First-principles data

DFT (r2SCAN) run on CsHfW2Si6N12 in P-62m, #189 finished: calculated band gap = 0.00 eV
r2SCAN+U run on GaTiO3 in P1, #1 finished: calculated band gap = 1.36 eV
hybrid DFT (HSE06) run on yttrium sulfate in R-3c, #167 finished: calculated band gap = 7.78 eV
r2SCAN+U run on CsTiO2 in I-42d, #122 finished: calculated band gap = 1.15 eV